First-principles data

According to HSE06 on r2SCAN+rVV10 geometries, polar orthorhombic (Pca21) Hf0.5Zr0.5O2 with Be on 3.12% of the cation sites and compensating vacancies on 1.56% of the O sites (stress-free, one quasi-random Zr16Hf15BeO63 cell, uniform polarization reversal with oxygen crossing the cation planes, through Pbcm) has a theoretical band gap (at the transition state) of 5.12 eV.